SiMe3Cl adsorbed on a free monolayer of MoS2, coverage 0.72 per nm², intact by r2SCAN+rVV10 → shortest non-bonded adsorbate Cl to surface S distance 3.63 Å